Calculated properties

r2SCAN gives Nb3Ru3Pd2 (space group Pmmm) a Re(ε) at 633 nm of -0.42 and an ε″(633 nm) of 38.

r2SCAN predicts that Mg3In intermetallic (space group P63/mmc) has an absorption cross section per particle volume (C_abs/V) for a small sphere immersed in water, 400 to 700 nm of 6.0 μm²/μm³ and an absorption cross section per particle volume (C_abs/V) for a small sphere immersed in water, 700 to 1350 nm of 1.8 μm²/μm³.

r2SCAN gives Ba6NiAg2 (space group P21/c) a V_zz at the Ni nucleus of -1.37 ×10²¹ V/m², a Ni quadrupolar asymmetry parameter η_Q of 0.41, a Ni quadrupolar coupling constant C_Q (absolute value) of 5.37 MHz, a highest pure quadrupole resonance frequency of nickel of 2.76 MHz, a V_zz at the Ag nucleus of 3.73 ×10²¹ V/m² and an Ag quadrupolar asymmetry parameter η_Q of 0.60.

r2SCAN gives Zr3Ti (space group P63/mmc) a Ti quadrupolar coupling constant C_Q (absolute value) of 10.2 MHz and a highest pure quadrupole resonance frequency of titanium of 2.20 MHz.

r²SCAN+U gives MgMnCm2O6 (space group P21/c) a shortest Mn–O bond length of 1.90 Å, a shortest Mg–O bond length of 2.05 Å and a Cm–O nearest-neighbor distance of 2.33 Å.

r2SCAN gives W3Fe intermetallic (space group Cmmm) a largest on-site spin moment (sphere-integrated) of 2.63 μB.

r2SCAN predicts that ZrNbFe2 (space group Fm-3m) has a shortest Nb–Fe bond length of 2.71 Å and a shortest Zr–Fe bond length of 2.71 Å.

r2SCAN predicts that the hafnium cobalt boride Hf2Co5B4 (space group Fmmm) has a formation enthalpy of -0.47 eV per atom.

r²SCAN+rVV10 gives the potassium lithium plutonium telluride KLiPu2Te4 (space group Cmcm) an electron occupation of the 3p subshell per potassium atom of 6.0, a VBM-referenced center of mass of the occupied K 3p partial DOS of -13.93 eV, an electron occupation of the 6d subshell per plutonium atom of 2.1, an electron occupation of the 5f subshell per plutonium atom of 5.3, a VBM-referenced center of mass of the occupied Pu 5f partial DOS of -0.85 eV and an electron occupation of the 5s subshell per tellurium atom of 1.6.

r2SCAN predicts that Sc6PdSe3S2 (space group C2/m) has a mean Bader effective charge Q_B of Pd of -1.96 e, a mean Bader effective charge Q_B of Sc of 1.62 e, a mean Bader effective charge Q_B of Se of -1.47 e and a mean Bader effective charge Q_B of S of -1.66 e.

r2SCAN gives LaRuAl11 (space group C2/m) an interband contribution to ε_2 at 0.5 eV of 122, an interband contribution to ε_2 at 0.75 eV of 86, an interband contribution to ε_2 at 1 eV of 65, an interband contribution to ε_2 at 1.25 eV of 54, an interband contribution to ε_2 at 1.5 eV of 44 and an interband contribution to ε_2 at 2 eV of 30.

r²SCAN+rVV10 gives La2PS (space group R-3m) a mean Bader effective charge Q_B of La of 1.66 e, a mean Bader effective charge Q_B of P of -1.83 e and a mean Bader effective charge Q_B of S of -1.48 e.

r2SCAN predicts that lead orthosilicate (space group P-1) has an electron occupation of the 6s subshell per lead atom of 1.7, a VBM-referenced center of mass of the occupied Pb 6s partial DOS of -5.76 eV, an electron occupation of the 6p subshell per lead atom of 1.1, a VBM-referenced center of mass of the occupied Pb 6p partial DOS of -2.94 eV, an electron occupation of the 3p subshell per silicon atom of 0.9 and a VBM-referenced center of mass of the occupied Si 3p partial DOS of -5.15 eV.

r2SCAN gives BaCa2Ga intermetallic (space group Cmcm) a Ba magnetic moment of 0.09 μB and a Ca magnetic moment of 0.06 μB.

r²SCAN shifted to the HSE06 gap predicts that Rb2ZnSe2O6 (space group R-3m) has an ordinary refractive index at 589 nm of 1.86 and a refractive index n_c at 589 nm of 1.71.

r2SCAN gives the scandium gallium telluride Sc4GaTe (space group Pnma) an electron occupation of the 5s subshell per tellurium atom of 1.7, an occupied Te 5s band center relative to the Fermi level of -12.74 eV, an electron occupation of the 5p subshell per tellurium atom of 4.6 and an occupied Te 5p band center relative to the Fermi level of -4.55 eV.